[PBE0@PBE] Cl6LiRb2Rh (space group No. 164): theoretical minimum direct energy gap = 4.149 eV
[PBEsol] InSb, (110) slab, ~12 Å thick, outermost Sb replaced by P: theoretical minimum direct energy gap = 0.312 eV
[HSE06@PBE] K4NaCl5 (space group I4/m), (001) surface, 9.2 Å film: theoretical minimum direct energy gap = 6.238 eV
[PBE] 2H-GaS, 2D sheet, layer count 3: theoretical minimum direct energy gap = 1.979 eV; vs observed: bulk GaS (P63/mmc): smallest direct gap = 2.83 eV (single crystal, 298 K, peak position, possibly excitonic, reflection peak)
[LDA] ordered Sn0.5Si0.5 (space group No. 51), (1 0 0) surface, d_slab = 8.4 Å, hydrogen termination: theoretical minimum direct energy gap = 1.159 eV
[HSE06@PBE] BiBrCdS2 (space group No. 12), (0 1 0) surface, film thickness 6.0 Å: theoretical minimum direct energy gap = 1.907 eV
[HSE06@PBE] LaNbO8Si2 (space group No. 119), (1 0 0) surface, film thickness 3.5 Å: theoretical minimum direct energy gap = 3.411 eV
[HSE06@PBE] SrCa3O4 (space group C2/m), (010) surface, 5.2 Å film: theoretical minimum direct energy gap = 2.779 eV
[HSE06@PBE] zinc-blende Si0.5Ge0.5, (1 1 0) surface, d_slab = 11.8 Å, hydrogen termination: theoretical minimum direct energy gap = 1.571 eV
[HSE06] GeN4Si2 (space group No. 11): theoretical minimum direct energy gap = 5.277 eV
[HSE06] hexagonal-diamond Ge (space group P63/mmc), (11-20) surface, 6.1 Å film, hydrogen-capped: theoretical minimum direct energy gap = 2.981 eV
[r2SCAN+D3(BJ)] GaInSSe (space group No. 160), 2D sheet, 1-layer: theoretical minimum direct energy gap = 2.420 eV